First-principles data

According to PBEsol ΔSCF on r2SCAN+rVV10 geometries, a surface Mo atom (bonded to 2 O and 10 Mo, and to O of the adsorbate; 1.1 Å below the adsorbate-free surface's top heavy atom; one of 2 alike) beside reacted H2O2 (split into 2 × OH (on Mo)) on O-covered Mo(110) (0.50 ML, threefold sites, 2×1) (surface coverage 0.89 nm⁻²) (remark: other products may be lower) has an EB(Mo 3d5/2) (EF = 0, calibrated to one experimental line) of 228.36 eV and a XPS chemical shift of Mo 3d5/2 from the substrate component of 0.46 eV.